First-principles data

At the r²SCAN level, B4 Ir3 Ru2 Y2 (#69) shows a zz component of the Y electric-field-gradient tensor in its principal axis system of -7.62 ×10²¹ V/m², an Y quadrupolar asymmetry parameter ηQ of 0.84, a zz component of the Ru electric-field-gradient tensor in its principal axis system of 5.95 ×10²¹ V/m², a Ru quadrupolar asymmetry parameter ηQ of 0.58, a size of the Ru NMR quadrupolar coupling CQ of 66.2 MHz and a highest ν_NQR(Ru) of 18.8 MHz.